Computed values

We ran BEEF-vdW on Ru2Co2Ni3 (Cmmm) (on the lattice of Fe2Co2Ni3) and found that its net magnetization is 0.69 μ_B/atom.

We ran HSE06 on NiPt4CrP (P4/mmm) and found that its net magnetization is 0.70 μ_B/atom.

We ran TM on Fe7Zr4Ge6 (Im-3m) (remark: doubtful) and found that its net magnetization is 0.28 μ_B/atom.

We ran r2SCAN on Cu2Ni7 (C2/m) (on the lattice of Pd7Cu2) and found that its net magnetization is 0.62 μ_B/atom.